DFT results

Within r2SCAN+rVV10, Cl4 H4 N1 Tl1 in No. 88 is found to have a compression modulus of 17 GPa. Within r2SCAN+rVV10, Bi2 C1 La4 in No. 139 is found to have a compression modulus of 56 GPa. Within DFT (r2SCAN), Ni7 Ta1 in No. 187 is found to have a compression modulus of 228 GPa. Within r2SCAN+U, Nb1 O6 Sr2 V1 in No. 87 is found to have a compression modulus of 170 GPa. Within DFT (r2SCAN), ScNb2Si2 in P4/mbm is found to have a compression modulus of 165 GPa. Within DFT (r2SCAN), LiHoSe2 in R-3m is found to have a compression modulus of 45 GPa. Within DFT (r2SCAN), Ga1 Mg2 Rh4 Zr1 in No. 123 is found to have a compression modulus of 167 GPa. CaIrSb in Pnma was studied in DFT (r2SCAN), where its compression modulus equals 106 GPa. TaNiRuIr in Pmmm was studied in DFT (r2SCAN), where its compression modulus equals 296 GPa. F6 Rb2 Se1 in No. 164 was studied in DFT (r2SCAN), where its compression modulus equals 28 GPa. Within r2SCAN+rVV10, Cs3Tb2Br9 in R-3c is found to have a compression modulus of 16 GPa. Co4 Mg1 Zr3 in No. 166 was studied in DFT (r2SCAN), where its compression modulus equals 128 GPa. Fe2 Se2 Y7 in No. 44 was studied in DFT (r2SCAN), where its compression modulus equals 59 GPa. Ga12 La4 Pd1 in No. 229 was studied in DFT (r2SCAN), where its compression modulus equals 75 GPa. NaC3O3N3H3Cl in P63/mmc was studied in DFT (r2SCAN), where its compression modulus equals 33 GPa. Within DFT (r2SCAN), Ba3 O9 Sc1 Sn2 in No. 164 is found to have a compression modulus of 146 GPa.